First-principles data

With PET-OMat-S (machine-learned potential), we obtain for grattarolaite (Fe3PO7) (R3m) (-2.25% (0001) biaxial strain, out-of-plane dimension fixed) (remark: not the ground state) a strain energy per atom of 10.74 meV per atom and a ⟨σ∥⟩ (tension positive) of -6.572 GPa. With GFN1-xTB (tight binding), we obtain for ordered Ga0.5Al0.5P0.5As0.5 (R3m) (-0.5% (11-20) biaxial strain) a strain energy per atom of 0.448 meV per atom and a ⟨σ∥⟩ (tension positive) of -0.658 GPa. Calculations on Sn4Ge3C (P-43m) ([111] axis strained by +2.4%, remaining dimensions unchanged) with GFN1-xTB (tight binding) (remark: doubtful: the cells may differ in a second way, such as a distortion that only some of them made, so their differences needn't come from the stated change) yield a strain energy per atom of -10.20 meV per atom and an axial stress under uniaxial loading (tensile positive) of 3.368 GPa. Calculations on Cs2AgYCl6 (Fm-3m) (+2% biaxial strain in the (001) plane) with LDA yield a strain energy per atom of 4.061 meV per atom and a ⟨σ∥⟩ (tension positive) of 1.081 GPa. Calculations on ordered W0.5Mo0.5O2 (P-6m2) (-3% (0001) biaxial strain, out-of-plane dimension fixed) with PET-OMat-S+D3(BJ) (machine-learned potential) yield a strain energy per atom of 50.91 meV per atom and a ⟨σ∥⟩ (tension positive) of -24.63 GPa. With PET-OMAD-S (machine-learned potential), we obtain for SiSn (Cm) (-1.5% biaxial strain in the (001) plane) a strain energy per atom of 3.455 meV per atom and a ⟨σ∥⟩ (tension positive) of -1.384 GPa. Calculations on MgSnO2 (Imma) (+1.5% axial strain in the [010] direction) with PBE+D3(BJ) yield a strain energy per atom of 2.378 meV per atom and an axial stress under uniaxial loading (tensile positive) of 3.087 GPa. Calculations on Si3H (P-3m1) (+2% biaxial strain in the (0001) plane, other dimensions held) with rev-vdW-DF2 yield a strain energy per atom of 8.280 meV per atom and a ⟨σ∥⟩ (tension positive) of 3.587 GPa. Calculations on Ga2AlAs3 (Imm2) (+2% (001) biaxial strain) with LDA yield a strain energy per atom of 6.349 meV per atom and a ⟨σ∥⟩ (tension positive) of 2.229 GPa. With LDA, we obtain for silver (R-3m) (+1.5% axial strain in the [1-100] direction) (remark: doubtful) a strain energy per atom of 1.569 meV per atom. With PET-OMat-S (machine-learned potential), we obtain for HfTi2 (C2/m) (-2.4% axial strain in the [001] direction) a strain energy per atom of 4.255 meV per atom and an axial stress under uniaxial loading (tensile positive) of -2.787 GPa. With PET-MAD-S 1.6 (machine-learned potential), we obtain for Ti2Nb3N5 (C2/m) (+1% uniaxial strain along [100]) a strain energy per atom of 0.719 meV per atom and an axial stress under uniaxial loading (tensile positive) of 2.283 GPa.